DFT results

Within r2SCAN meta-GGA, orthorhombic Al2 Mo1 O10 Te2 (Pnma) is found to have a volume of 12.8 Å³ per atom.
tetragonal Au3 Ga1 Sn4 Sr2 (P-4m2) was studied in r2SCAN meta-GGA, where its volume equals 25.1 Å³ per atom.